Ca5O12P2Si (#19) by DFT (r2SCAN) => magnetic moment 0.0 μB per atom
B2 IrAl (Pm-3m) by DFT (r2SCAN) => magnetic moment 0.0 μB per atom
perovskite-type BRh3Sc by r²SCAN+rVV10 => magnetic moment 0.0 μB per atom
AuInSr (#62) by DFT (r2SCAN) => magnetic moment 0.0 μB per atom
Ruddlesden-Popper Ba2O4Zr (#139) by DFT (r2SCAN) => magnetic moment 0.0 μB per atom
Fe2Ge3Mn3 (#193) by DFT (r2SCAN) => magnetic moment 1.8 μB per atom
Cs7RbMg4(SeO4)8·24H2O (#1) by DFT (r2SCAN) => magnetic moment 0.0 μB per atom
BaP16Pt16Y15 (#42) by DFT (r2SCAN) => magnetic moment 0.0 μB per atom
PbPtS (#198) by DFT (r2SCAN) => magnetic moment 0.0 μB per atom
InTc2Zr3 (#164) by r²SCAN+rVV10 => magnetic moment 0.0 μB per atom
CdMgO6Ti2 (#146) by DFT (r2SCAN) => magnetic moment 0.0 μB per atom
CuS3ScSn (#36) by HSE06+D3 => magnetic moment 0.0 μB per atom
Ga2La (#191) by r²SCAN+rVV10 => magnetic moment 0.0 μB per atom
CV2 (#164) by DFT-PBEsol => magnetic moment 0.0 μB per atom
C3SiV4 (#194) by DFT (r2SCAN) => magnetic moment 0.0 μB per atom
GaMn4Ni15 (#123) by DFT (r2SCAN) => magnetic moment 1.2 μB per atom